TiMo4Al (C2/m) by DFT (r2SCAN) → N_3d(E_F) of Ti in states/(eV·Ti atom) 0.66, N_4d(E_F) of Mo in states/(eV·Mo atom) 0.77, N_3p(E_F) of Al in states/(eV·Al atom) 0.33
Pd8SnP2 (C2/m) by DFT (r2SCAN) → P 3p orbital occupancy per atom 3.4, occupied P 3p band center relative to the Fermi level -5.51 eV
La6In2Ge (P-62m) by DFT (r2SCAN) → intraband plasma frequency 1.80 eV, root-mean-square Fermi velocity 2.41 ×10⁵ m/s, ρ·λ 39.6 ×10⁻¹⁶ Ω m², minimum plasma frequency 1.54 eV, maximum plasma energy ħω_p 2.23 eV, resistivity scaling figure of merit ρλ for the best axis 26.0 ×10⁻¹⁶ Ω m²
Cr2OSe (P21/m) by DFT (r2SCAN) → ΔE to next VB (same spin) 0.01 eV